Simulation summary

Co2AlSi2 in P-3m1, no. 164, (0001)-plane biaxial strain: +3% by PET-OMat-S (machine-learned potential) (remark: without LO-TO splitting) => highest-frequency Γ mode without LO–TO splitting 438 cm^-1
CaLaCoNi in Amm2, no. 38 by PET-OMat-S (machine-learned potential) (remark: without LO-TO splitting) => highest-frequency Γ mode without LO–TO splitting 228 cm^-1
Au2B in Pnnm by r2SCAN meta-GGA (remark: without LO-TO splitting) => highest-frequency Γ mode without LO–TO splitting 531 cm^-1
AlSnTe3 in P-31m, no. 162, +2% (0001) biaxial strain, out-of-plane dimension fixed by r²SCAN+rVV10 (remark: without LO-TO splitting) => highest-frequency Γ mode without LO–TO splitting 262 cm^-1
Ca2BiSb2 in Immm, no. 71 by r2SCAN meta-GGA (remark: without LO-TO splitting) => highest-frequency Γ mode without LO–TO splitting 180 cm^-1
MgPtPd2 in P4/mmm, +1% biaxial strain in the (001) plane by HSE06 hybrid DFT (remark: without LO-TO splitting) => highest-frequency Γ mode without LO–TO splitting 255 cm^-1
AlInGaBAs4 in Pm, no. 6 by vdW-DF2 (remark: without LO-TO splitting) => highest-frequency Γ mode without LO–TO splitting 492 cm^-1
W2Mo in Cmmm by HSE06 hybrid DFT (remark: without LO-TO splitting) => highest-frequency Γ mode without LO–TO splitting 261 cm^-1
VGeAs in I4mm, no. 107 by HSE06 hybrid DFT (remark: doubtful: the run may have ended in a false, metastable or unconverged electronic or spin state; without LO-TO splitting) => highest-frequency Γ mode without LO–TO splitting 271 cm^-1
Fe5Ni in P4/mmm, no. 123, uniaxially strained by -3% along [001] by PET-OMat-S (machine-learned potential) (remark: not the ground state; without LO-TO splitting) => highest-frequency Γ mode without LO–TO splitting 284 cm^-1
BaGaPO in P3m1, no. 156 by DFT (PBEsol) (remark: without LO-TO splitting) => highest-frequency Γ mode without LO–TO splitting 555 cm^-1
SrMgO4 in C2 by r²SCAN+D3(BJ)-ATM (remark: without LO-TO splitting) => highest-frequency Γ mode without LO–TO splitting 880 cm^-1
AgHgBiF6 in P3 by DFT (PBEsol) (remark: without LO-TO splitting) => highest-frequency Γ mode without LO–TO splitting 382 cm^-1
NbRhIr2 in P4/mmm, no. 123 by PET-OMAD-S (machine-learned potential) (remark: without LO-TO splitting) => highest-frequency Γ mode without LO–TO splitting 196 cm^-1
Rb2ZrBr5I in I4mm, no. 107 by HSE06 hybrid DFT (remark: without LO-TO splitting) => highest-frequency Γ mode without LO–TO splitting 229 cm^-1
ScPdNiIn in F-43m, no. 216 by HSE06 hybrid DFT (remark: without LO-TO splitting) => highest-frequency Γ mode without LO–TO splitting 222 cm^-1
Pb2H2O2ClBr in P3m1, no. 156 by SevenNet-0 (machine-learned potential) (remark: without LO-TO splitting) => highest-frequency Γ mode without LO–TO splitting 3585 cm^-1
In3SbSe2 in I4/mmm, no. 139, uniaxially strained by +0.8% along [110] by DFT (PBEsol) (remark: without LO-TO splitting) => highest-frequency Γ mode without LO–TO splitting 153 cm^-1
LiRuF6 in P312, no. 149, (0001)-plane biaxial strain: +1.2% by r2SCAN meta-GGA (remark: without LO-TO splitting) => highest-frequency Γ mode without LO–TO splitting 652 cm^-1
GaAl2N3 in I4/mmm, at 10 GPa by r2SCAN meta-GGA (remark: without LO-TO splitting) => highest-frequency Γ mode without LO–TO splitting 774 cm^-1
NbCo2Cu in Fm-3m, no. 225 by HSE03 (remark: doubtful: a missing or small moment may come from starting with too little spin, or none; without LO-TO splitting) => highest-frequency Γ mode without LO–TO splitting 253 cm^-1
Ru8Ga in I4/mmm, no. 139 by DFT (PBEsol) (remark: without LO-TO splitting) => highest-frequency Γ mode without LO–TO splitting 256 cm^-1
ZnHfN2 in R-3m by DFT (PBEsol) (remark: without LO-TO splitting) => highest-frequency Γ mode without LO–TO splitting 812 cm^-1
Cr3VCN in Imm2, no. 44 by MACE-MPA-0 (machine-learned potential) (remark: without LO-TO splitting) => highest-frequency Γ mode without LO–TO splitting 636 cm^-1
Ga3Al2As3P2 in Cm, no. 8 by HSE06 hybrid DFT (remark: without LO-TO splitting) => highest-frequency Γ mode without LO–TO splitting 435 cm^-1
SnZn3Te4 in P-43m, no. 215 by r2SCAN meta-GGA (remark: without LO-TO splitting) => highest-frequency Γ mode without LO–TO splitting 157 cm^-1
Al3BP3Sb in P3m1, at 6 GPa by r2SCAN meta-GGA (remark: doubtful: the k-mesh, or the interpolation on it, may be too coarse; without LO-TO splitting) => highest-frequency Γ mode without LO–TO splitting 573 cm^-1
ZrCdGa2 in P4/mmm, at 1.5 GPa by SG4 (remark: without LO-TO splitting) => highest-frequency Γ mode without LO–TO splitting 224 cm^-1
YMn2Ga2C in P4/mmm, -1% uniaxial strain along [100] by MACE-MPA-0 (machine-learned potential) (remark: without LO-TO splitting) => highest-frequency Γ mode without LO–TO splitting 501 cm^-1
B5N3P2 in Imm2 by PET-OMAD-S (machine-learned potential) (remark: without LO-TO splitting) => highest-frequency Γ mode without LO–TO splitting 1040 cm^-1
TiV4W in F-43m, no. 216 by r2SCAN meta-GGA (remark: without LO-TO splitting) => highest-frequency Γ mode without LO–TO splitting 386 cm^-1
Cd5SSeTe3 in R3m, no. 160, uniaxially strained by +1.6% along [0001], zero transverse strain by HSE06 hybrid DFT (remark: without LO-TO splitting) => highest-frequency Γ mode without LO–TO splitting 264 cm^-1